Computed values

| crystal | space group | case | method | remark | result |
|---|---|---|---|---|---|
| m-zirconium dioxide | - | Ti_Zr, charge +1, spin 1/2, about C1 symmetry | DD-PBE0 on HSE06 geometries | a lower, rearranged state exists | total net spin on oxygen atoms 1.06 electrons; total net spin on titanium atoms -0.03 electrons; total net spin on zirconium atoms -0.03 electrons |
| α-quartz SiO2 | P3221 | Pt on Si's site, charge 0, spin 1, about C2 symmetry | hybrid DFT (HSE06) | - | total net spin on oxygen atoms 0.96 electrons; total net spin on platinum atoms 1.03 electrons; total net spin on silicon atoms 0.01 electrons |